{"formula": "orthorhombic NbFeSi2", "sg": "Pbam", "case": "dilute limit of Pt doping", "xc": "r2SCAN", "enthalpy of solution of Pt [eV]": -0.91, "Pt dissolution enthalpy under solute-saturated conditions [eV]": 0.29, "change in supercell volume due to one Pt atom [Å^3]": 5.2}
{"formula": "θ-Ni2Si(10-13)", "sg": "P6_3/mmc", "case": "no spin", "xc": "r2SCAN", "surface energy σ [J m-2]": 1.99}
{"formula": "monoclinic Rb2Tl2PbO6", "sg": "C2/m", "xc": "r2SCAN", "formation energy per atom [eV/atom]": -1.12}
{"formula": "trigonal Y2ScN3", "sg": "P-3m1", "case": "start: r²SCAN", "xc": "GW (G₀W₀@r²SCAN)", "theoretical Eg [eV]": 1.08}
{"formula": "B27 HfB", "xc": "LDA", "mass density [g/cm3]": 12.70, "energy relative to the most stable decomposition products [meV/atom]": 49, "Fermi-level density of states [per eV per atom]": 0.48, "measured": "density = 12.19 g/cm³ (orthorhombic)"}
{"formula": "tetragonal Er5GeS4", "sg": "I4/m", "xc": "r2SCAN", "remark": "4f moments left out", "net magnetic moment μ [μB/atom]": 0.00}
{"formula": "calcioaravaipaite (Ca2PbAlF9)", "xc": "r2SCAN", "mass density [g/cm3]": 4.70, "energy relative to the most stable decomposition products [meV/atom]": -6, "cohesive energy per atom [eV/atom]": 5.18}
{"formula": "NbO2F", "sg": "Cc", "case": "(010) surface", "xc": "band alignment (HSE06, as a correction to r²SCAN+rVV10)", "remark": "a learned potential puts a cut that couldn't be used 0.06 J/m² lower", "lowest carrier injection barrier from InP calculated with the HSE06 hybrid functional [eV]": -1.26, "HSE06 hole injection barrier from InP at the lowest-energy surface [eV]": 3.88, "ΔEc relative to InP (HSE06, most stable surface) [eV]": -1.26}